Crystal & Symmetry & Method & Result \\
\hline
TbTh2Al6 & P6/mmm & r²SCAN & density 6.46 g/cm³; energy above competing phases 35 meV/atom; states at Fermi level 0.44 per eV per atom \\
Rb2SnTeO6 & R3 & r²SCAN & net moment 0.0 μB per atom \\
tetragonal Cs₂PdBr₄F₂ & No. 139 & r2SCAN+rVV10 & volume 30 Å³ per atom \\
orthorhombic ScOF & No. 29 & DD-r2SCANH & excess of the least direct gap over the band gap by DD-r2SCANH 0.08 eV \\